rev-vdW-DF2 predicts that a neutral V(Zr) center (site 2 of 2) in Pt4Zr3Sb4 [I-42m, no. 121] (33-atom cell, chemical potentials of the pure elements) (remark: doubtful: it includes the strain energy of another functional's geometry) has a defect formation enthalpy ΔHf of 4.10 eV.
rev-vdW-DF2 predicts that a neutral Pd interstitial in Pd2SnSe3 [P-3] (36-atom cell, from the pure elements) has a defect formation enthalpy ΔHf of -0.30 eV.
PBEsol gives a neutral V(Pt) center (site 1 of 3) in NiPt5Ge4 [Amm2, no. 38] (30-atom cell, chemical potentials of the pure elements) a defect formation enthalpy ΔHf of 1.01 eV.
HSE06 gives a neutral H(i) center in Zr6CI12 [R-3, no. 148] (38-atom cell, chemical potentials of the pure elements) a defect formation enthalpy ΔHf of 0.26 eV.
r²SCAN predicts that a neutral Li(i) center in Al3P2As [Pm, no. 6] (48-atom cell, chemical potentials of the pure elements) (remark: doubtful: the k-mesh, or the interpolation on it, may be too coarse) has a defect formation enthalpy ΔHf of 0.35 eV.
HSE06 gives a neutral Pd(Nb) center in BiPd9Nb2 [P4/mmm, no. 123] (24-atom cell, chemical potentials of the pure elements) (remark: doubtful: it includes the strain energy of another functional's geometry) a defect formation enthalpy ΔHf of 0.51 eV.
optB86b-vdW predicts that a neutral V(Cu) center in Cu4AgTi [F-43m, no. 216] (24-atom cell, chemical potentials of the pure elements) (remark: doubtful: it includes the strain energy of another functional's geometry) has a defect formation enthalpy ΔHf of 0.88 eV.
PET-OMat-S (machine-learned potential) predicts that a neutral V(Se) center (site 2 of 5) in Pb7SSe5Te [Cm, no. 8] (42-atom cell, chemical potentials of the pure elements) has a defect formation enthalpy ΔHf of 2.03 eV.